Calculated properties

## Li4O10V5 in P1, #1
r2SCAN+U results
shear modulus: 80 GPa
Young's modulus: 197 GPa

## IrLa4 in I41/amd, #141
PBEsol results
shear modulus: 16 GPa
Young's modulus: 43 GPa

## Heusler AlCu2Hf in Fm-3m, #225
r²SCAN results
shear modulus: 59 GPa
Young's modulus: 157 GPa

## Si4Ta3Y2 in P21/c, #14
r²SCAN results
shear modulus: 107 GPa
Young's modulus: 262 GPa

## ZnTe in P6422
r2SCAN+rVV10 results
shear modulus: 31 GPa
Young's modulus: 80 GPa
experimental value: ZnTe (F-43m): shear modulus 23.5 GPa, Young's modulus 61.3 GPa (bulk sample, nanoindentation)

## Ta2Ti in P42/mnm, #136
r²SCAN results
shear modulus: 40 GPa
Young's modulus: 112 GPa

## NaScP2S6 in P-31c
r²SCAN results
shear modulus: 12 GPa
Young's modulus: 30 GPa

## perovskite GaLuO3 in Pnma, #62
r²SCAN results
shear modulus: 96 GPa
Young's modulus: 250 GPa

## Cu2HgSSe3Si in Pmn21, #31
r2SCAN+rVV10 results
shear modulus: 27 GPa
Young's modulus: 71 GPa

## Ag2CdSe4Si in I-42m, #121
r2SCAN+rVV10 results
shear modulus: 13 GPa
Young's modulus: 36 GPa

## TiSnSb in Fddd
r2SCAN+rVV10 results
shear modulus: 56 GPa
Young's modulus: 141 GPa

## Ag2In2Te3S in C2
r²SCAN results
shear modulus: 14 GPa
Young's modulus: 39 GPa